compound  system  theory  Bader effective charge of hafnium in the ground state [e]  Bader charge on Hf in the core-hole state, including the charge of the hole [e]
clean (-111)-oriented monoclinic HfO2 surface  surface Hf atom (bonded to 6 O, and to C of the adsorbate; 0.9 Å below the adsorbate-free surface's top heavy atom) beside intact adsorbed AlMe2(OiPr), coverage 0.76 per nm²  r2SCAN on r2SCAN+rVV10 geometries  2.64  2.75